Computed values

crystal  symmetry  system  theory  remark  result
cubic W  Im-3m, cubic  interstitial fluorine atom (F_i), p(HF) = p(H2) = 1 bar, assuming no compound formation  PBEsol on rescaled r²SCAN geometries  not checked against measurements  log10 of the equilibrium concentration of dissolved F in atoms per host atom at 100 °C -81.2; log10 of the equilibrium concentration of dissolved F in atoms per host atom at 400 °C -46.9; log10 of the equilibrium concentration of dissolved F in atoms per host atom at 800 °C -31.0
otherwise clean Ge(001)-2×1, strained by −1.5% in its plane  -  reaction H* + H* → H2(g) (recombinative desorption) at the two atoms of one dimer (Ge-H and Ge-H), 2.48 nm² cell  HSE06-D3(BJ)//r²SCAN+rVV10  r2SCAN+rVV10 missed its lab check on barriers; a higher saddle may lie on the way; other bonds change too; the surface rearranged as it relaxed  ΔE‡ 1.98 eV; Ea,rev (from adsorbed products) 0.89 eV
gas-phase DEA pathway of W(OH)3 with W(OH)2⁻ as the ionic fragment and OH as the neutral fragment  -  -  B2GP-PLYP-D3(BJ)//ωB97X-D3(BJ)  not checked against measurements; a ground state's spin is unsure  minimum energy thermochemically required for the reaction at 0 K 3.85 eV
O interstitial within a freestanding 2H-WSe2 monolayer  -  -  dielectric-dependent range-separated hybrid r²SCAN  a charge is only barely stable  stable charge state at midgap Fermi level 0.00 e; upper limit of the stable charge-state range 0.00 e; lowest thermodynamically stable charge state -1 e
α-cristobalite SiO2(101) surface with 4.9 single silanol groups per nm²  -  Mo atom (in C6H16MoN3; bonded to 3 N, and to O of the surface) of the adsorbed product of the step O-Mo(NtBu)2(NMe2)* → O-Mo(NtBu)(NMe2)(NH)* + Me2C=CH2 (earlier: Mo(NtBu)2(NMe2)2 binds at O-H and loses NMe2 as HNMe2), θ = 0.61 nm⁻²  PBEsol ΔSCF on r²SCAN+rVV10 geometries  its lab check passed, but had no case like this; its calibration, in a metal, may not carry over; the product may have lower forms; less sure for a transition metal in a compound  Mo 3d5/2 BE (vs. E_vac of the adsorbate-free surface, one-point calibration to experiment) 236.16 eV
a-InGaZnO (In:Ga:Zn = 4:1:1)  -  O atom (bonded to 3 In and 1 Zn at 1.89 to 2.21 Å), defect-free, melt-quenched sample 3  r²SCAN  such values missed their lab check; a learned potential made the glass; the sign means little, as η is near 1  ¹⁷O quadrupolar coupling constant C_Q -2.28 MHz; asymmetry parameter of the nuclear quadrupole interaction 0.95
Mo interstitial in a-TiO2  -  net charge +4, Fermi energy at midgap, cell average over ground-state sites  DD-PBE0 on r²SCAN geometries  not checked against measurements; a learned potential made the glass; charge or spin leaves the guest in some cells; an electronic state is unsure  insertion energy relative to an isolated Mo atom -9.38 eV
amorphous InGaZnO4 (a-InGaZnO4)  -  Ga atom (bonded to 4 O; 3.39 Å from the defect) at interstitial H (charge -1; as a hydroxyl; nearest metals Ga at 2.6 Å, Zn at 2.6 Å, Zn at 2.7 Å, In at 3.0 Å and Ga at 3.2 Å)  r²SCAN  such values missed their lab check; a learned potential made the glass; it may ionize in a larger cell; metals trap two of the electrons, and in HSE06 such forms are almost never as stable as charge +1; includes a lasting rearrangement of the glass  gallium-71 quadrupolar coupling C_Q 13.4 MHz; asymmetry parameter of the nuclear quadrupole interaction 0.51
dissociation of adsorbed TiI3 into adsorbed TiI2 and an adsorbed I atom on Al-terminated γ-TiAl(110)  -  -  optB88-vdW//rev-vdW-DF2  this method puts whole depositions too far uphill  surface reaction energy ΔE, each adsorbate in its own cell 0.19 eV
reaction H2O2 + Te(GeH3)(GeH2OH) → H2O + Te(GeH3)(OGeH2OH) in aqueous solution  -  1 mol dm⁻³ in pure water, undissociated forms, no explicit solvent  DLPNO-CCSD(T)/CBS//B3LYP-D4 plus ωB97M-V/SMD solvation  checked against only a few measurements  Gibbs free energy of reaction at 25 °C -244.1 kJ/mol
gas-phase reaction MoOCl4 + HF → MoOFCl3 + HCl  -  -  r²SCAN-D4//PBE0-D3(BJ)  not checked against measurements  molar enthalpy of reaction, Δ_rH_m, at 298 K -17.2 kJ/mol
dissociative ionization of gaseous NiHF into NiH + F⁺ + 2 e⁻ by electron impact  -  -  CCSD(T)//ωB97X-D3(BJ)  not checked against measurements  minimum energy thermochemically required for the reaction at 0 K 21.71 eV
clean Si(001)-2×1  -  reaction SiH4(g) → SiH3* + H* (dissociative adsorption) at neighbouring atoms of two dimers in one row (bare Ge and bare Ge), 2.36 nm² cell  HSE06-D3(BJ)//r²SCAN+rVV10  not checked against measurements; a state with two lone dangling bonds may have a lower, spin-polarized form  reaction energy with the separated reactants as the zero of energy, to the product -1.54 eV
amorphous HfO2 with 6.7 OH per nm²  -  HfCl4 adsorbed on a full inhibitor layer of aniline (bound by aniline + OH* → C6H6N* + H2O; 4.2 per nm²), 1.19 nm² cell  transition-state theory on optB88-vdW//r²SCAN+rVV10  not checked against measurements; one patch of a glass that a learned potential made; with estimated vibrations  Arrhenius activation energy for molecular desorption (250 °C) 0.66 eV; log10(k_des/s⁻¹) for molecular desorption at 150 °C 11.1; log10(k_des/s⁻¹) for molecular desorption at 250 °C 12.6
monoclinic ZrO2  P21/c, monoclinic  pair made of substitutional chlorine on the oxygen site and substitutional fluorine on the oxygen site (ClO–FO), lowest-energy configuration for each charge state  r²SCAN  its two charges lie on unlike sites or axes; not checked against measurements  (+1/+2) thermodynamic transition level above the valence band edge 3.90 eV; dε(+2/+1)/dP, referenced to the VBM 12 meV/GPa; pressure coefficient of the energy separation from the (+2/+1) level up to the CBM -11 meV/GPa
a single Ir adatom at a B step (with a triangular microfacet), with In in every second site of its edge, of Ir(111)  -  -  GGA-PBEsol  the adatom is metastable, as it's lower once it enters or rearranges the surface; the added element's arrangement is assumed  relative energy of the lower-edge step site (terrace = 0) -1.177 eV
gaseous FeOF  -  name: fluorooxoiron  ωB97M-V without VV10//ωB97X-D3(BJ)  not checked against measurements; a ground state's spin is unsure  isotropic static electronic polarizability 4.74 Å^3
the reaction AlH(CH2CHCH2)* → AlH* + CH2CHCH2* on Al/Ir-terminated IrAl(110)  -  -  r²SCAN+rVV10//rev-vdW-DF2  the same calculation in rev-vdW-DF2 missed its lab check  activation barrier relative to the adsorbed reactant 0.60 eV
gas-phase dissociative ionization e⁻ + SiH3(nBu) → SiH2(nBu)⁺ + H + 2 e⁻  -  -  ωB97M-V//ωB97X-D3(BJ)  not checked against measurements  minimum energy thermochemically required for the reaction at 0 K 10.49 eV
pristine TiN(100)  -  intact adsorbed SiHCl3, θ = 0.86 nm⁻²  r²SCAN on r²SCAN+rVV10 geometries  at best metastable, as a reacted form is lower  surface work function in the presence of the adsorbate 3.49 eV
amorphous In-Zn-O with In:Zn = 2:1  -  O atom (bonded to 2 In and 2 Zn; 3.97 Å from the defect) at interstitial H (charge -1; as H on metal; nearest metals Zn at 1.6 Å, In at 2.1 Å, In at 3.1 Å, In at 3.6 Å and Zn at 3.6 Å)  r²SCAN  such values missed their lab check; a learned potential made the glass; usually not the lowest form at this charge  ¹⁷O quadrupolar coupling constant C_Q 2.74 MHz; asymmetry parameter of the nuclear quadrupole interaction 0.53
Si(111), with one H on each top Si atom  -  etch step (*Si)SiH3 → *SiH + SiH2(g) (SiH2 leaving), 1.15 nm² cell  RPBE//r²SCAN+rVV10  r2SCAN+rVV10 missed its lab check on barriers; a structure isn't fully relaxed; no saddle was found  kinetic barrier 2.44 eV
gas-phase dissociation LaCl2(NEtMe) → LaCl2 + NEtMe  -  -  r²SCAN-D4//ωB97X-D3(BJ)  not checked against measurements  BDE(0 K) 3.54 eV
hydroxylated rutile SnO2(110) with 4.7 terminal and 4.7 bridging OH groups per nm²  -  reaction O-H* + Sn(NMe2)4 → O-Sn(NMe2)3* + HNMe2 (first ligand exchange), lateral cell area of 1.29 nm²  rev-vdW-DF2//r²SCAN+rVV10  not checked against measurements; other bonds change too; sensitive to the slab's thickness  reaction energy ΔE, separated reactants → separated products -0.96 eV; reaction energy to the adsorbed product state, referenced to the separated reactants, before desorption -1.66 eV; desorption energy of the volatile product 0.70 eV
4H polytype of SiC (P6₃mc) with germanium substituted for 6.25% of its silicon atoms (3.0×10²¹ dopants per cm³)  -  uncharged dopants in a regular array, each on a hexagonal site next to 4 carbon atoms, r2SCAN lattice as before doping, 3m symmetry at the dopant, SOC ignored  TASK on r²SCAN geometries  the same calculation in HSE06 missed its lab check; another form is close in energy, and other methods may prefer it; other states lie between the host-like edges  computed change in the gap between the host-like VBM and CBM on doping 0.036 eV
N replacing one Se atom in isolated 1L puckered SnSe  -  -  dielectric-dependent range-separated hybrid r²SCAN  such values missed their lab check  (−1/+1) thermodynamic transition level above the valence band edge 0.60 eV; (−1/+1) thermodynamic transition level below the conduction band edge 1.59 eV; CTL (+1/-1) w.r.t. vacuum -4.48 eV
pristine RuAl(110)  -  C atom (bonded to 3 H and N; one of 6 alike) of intact adsorbed Sn(NMe2)4, θ = 1.00 nm⁻²  RPBE ΔSCF on r²SCAN+rVV10 geometries  not checked against measurements; partly dissociated, with a bond stretched by over 18%; at best metastable, as a reacted form is lower  Fermi-referenced carbon 1s binding energy plus the adsorbate-free surface's work function, minus the 1s binding energy of carbon bonded to 3 H and N in gaseous Sn(NMe2)4 -1.23 eV
NbOI2 monolayer (NbOI2 structure type)  -  ε_biaxial = -4%, optimised from a polar initial guess  r²SCAN  the same calculation in r2SCAN+rVV10 missed its lab check; it has no polar well  polar displacement of the metals along the metal-oxygen chain axis 0.000 Å
bare cobalt(0001)  -  reaction [C6H5N]H* + CoCp2 → [C6H5N]Co(C5H5)* + CpH (CoCp2 = bis(cyclopentadienyl)cobalt) at a full inhibitor layer of aniline (bound by aniline → C6H6N* + ½ H2; 2.0 per nm²), 1.47 nm² periodic slab, gas held at 10 Pa  transition-state theory on optB88-vdW//r²SCAN+rVV10  not checked against measurements; a spectator ligand has slipped on or left its metal; its electronic state is in doubt; with estimated vibrations  base-10 logarithm of the unimolecular rate constant from the adsorbed state in s⁻¹ at 250 °C -4.8
silicon segregated at the Ru(0001)∥O-terminated α-quartz SiO2(0001) coincidence interface  -  areal solute density 1/0.82 nm⁻², commensurate 13:4 surface cells, θ = 13.9°, ε(SiO2) = -0.9%, -0.9%  GGA-PBEsol  not checked against measurements; an idealized interface, with no sites tried inside the SiO2; a lower, rearranged form isn't counted  min E_seg vs. substitutional solute in bulk Ru (E_seg < 0: segregation favored) -1.66 eV
silicon dangling bond with two Si neighbors and one O neighbor, near the interface between Si(001) and Al2O3  -  0.6 Å into the Si from interface 1, the upper (001) face of Si against Al2O3, total charge 0, reaction: Si• + HCl → Si-Cl + H  LC-ωPBE  one path at one site in one model; the released atom ends up bonded, not free; the products have a lower arrangement; not checked against measurements  EFS − E(DB⁰) − E(HCl, gas) 0.67 eV
gas-phase reaction Si(OtBu)4 + HF → SiF(OtBu)3 + tBuOH  -  -  PBE0-D3(BJ)  -  magnitude of the imaginary vibrational frequency at the first-order saddle point 344 cm-1; breaking F-H bond length in the transition state 1.313 Å; breaking Si-O bond length in the transition state 1.780 Å; internuclear distance of the partially formed O-H bond in the activated complex 1.060 Å; internuclear distance of the partially formed Si-F bond in the activated complex 2.082 Å